DFT results

diruthenium phosphide (P-62m) was studied in WC, where its density of states N(E) averaged over approximately EF ± 0.2 eV equals 0.924 states/eV per atom.
AuAgIn intermetallic (R3m) was studied in TPSS, where its density of states N(E) averaged over approximately EF ± 0.2 eV equals 0.344 states/eV per atom.
Within DFT-PBEsol, PtIrGeSi (Pmn2_1) ([010] axis strained uniaxially by -1%) is found to have a density of states N(E) averaged over approximately EF ± 0.2 eV of 0.138 states/eV per atom, a total energy per atom referenced to zero strain of 1.493 meV atom⁻¹ and an axial stress under uniaxial loading (tensile positive) of -3.097 GPa.
Within DFT-PBEsol, Ag2CuSn intermetallic (Pmn2_1) ((001) plane strained biaxially by -3.6%) is found to have a density of states N(E) averaged over approximately EF ± 0.2 eV of 0.257 states/eV per atom, a total energy per atom referenced to zero strain of 14.77 meV atom⁻¹ and a half-trace of the in-plane stress tensor (compression negative) of -3.465 GPa.
Within DFT-r2SCAN, hcp tin (under 4.5 GPa pressure) is found to have a density of states N(E) averaged over approximately EF ± 0.2 eV of 0.458 states/eV per atom.
Within optB88-vdW, a sheet of SnMoS4 is found to have a density of states N(E) averaged over approximately EF ± 0.2 eV of 0.400 states/eV per atom.
Within DFT-PBE, the tantalum niobium molybdenum phosphide TaNbMo2P4 (P3m1) (sheared by +3.6% between the [1-100] and [0001] axes) is found to have a density of states N(E) averaged over approximately EF ± 0.2 eV of 0.458 states/eV per atom, a total energy per atom referenced to zero strain of 11.05 meV atom⁻¹ and a shearing stress of 6.436 GPa.
Within optB88-vdW, CsAgF3 perovskite (I4/mcm) is found to have a density of states N(E) averaged over approximately EF ± 0.2 eV of 0.227 states/eV per atom.
Within optB86b-vdW, phosphorus (Cmce) is found to have a density of states N(E) averaged over approximately EF ± 0.2 eV of 0.028 states/eV per atom.
Within DFT-r2SCAN, SbPbS2 (P6_3/mmc) is found to have a density of states N(E) averaged over approximately EF ± 0.2 eV of 0.319 states/eV per atom.
yttrium palladium borocarbide (I4/mmm) (lattice fixed to that of YNi2B2C) was studied in PW91, where its density of states N(E) averaged over approximately EF ± 0.2 eV equals 0.367 states/eV per atom.
Within LDA (VWN), WMo intermetallic (Cmmm) ([001] axis strained uniaxially by +0.8%) is found to have a density of states N(E) averaged over approximately EF ± 0.2 eV of 0.565 states/eV per atom and a ⟨vF⟩ of 7.615 10⁵ m/s.
tantalum nitride (P-62m) was studied in DFT (LDA), where its density of states N(E) averaged over approximately EF ± 0.2 eV equals 0.095 states/eV per atom, its modulus of rigidity (Hill average) equals 202.7 GPa, its aggregate Young's modulus Y (VRH) equals 508.8 GPa, its elastic stiffness constant C11 equals 580.0 GPa, its elastic stiffness constant C12 equals 235.2 GPa and its elastic stiffness constant C13 equals 189.1 GPa. As measured, TaN (P-62m) has a Young's modulus of 575.65 GPa (ε, 293 K).
Pt3Ni3Sn2 intermetallic (P-4m2) (lattice fixed to that of Pt3Ni3Pb2) was studied in DFT-r2SCAN (remark: doubtful), where its density of states N(E) averaged over approximately EF ± 0.2 eV equals 0.409 states/eV per atom.
the tungsten molybdenum silicide WMoSi4 (C2/m) (sheared by +4.5% between the [001] and [010] axes) was studied in DFT-PBE, where its density of states N(E) averaged over approximately EF ± 0.2 eV equals 0.089 states/eV per atom, its total energy per atom referenced to zero strain equals 17.02 meV atom⁻¹ and its shearing stress equals 8.772 GPa.
Within DFT-PBEsol, GdFeInO4 (I4mm) is found to have a density of states N(E) averaged over approximately EF ± 0.2 eV of 0.349 states/eV per atom, a spin polarization near the Fermi level of -70.25 % and a maximum site-projected spin moment of 6.760 Bohr magnetons.